DFT results

| Crystal | Symmetry | Method | Formation energy from the elements [eV per atom] | experiment |
|---|---|---|---|---|
| ceria (CeO2) | Fm-3m | PBE | -3.42 | formation enthalpy -1083 kJ/mol, or -3.742 eV/atom (298.15 K) |
| Ta2Nb2BC | P-3m1 | PET-OMAD-S (machine-learned potential) | -0.47 | - |